First-principles data

At the r²SCAN level, MgIn2S4 (I-42m) shows an electronic permittivity by r2SCAN of 4.88.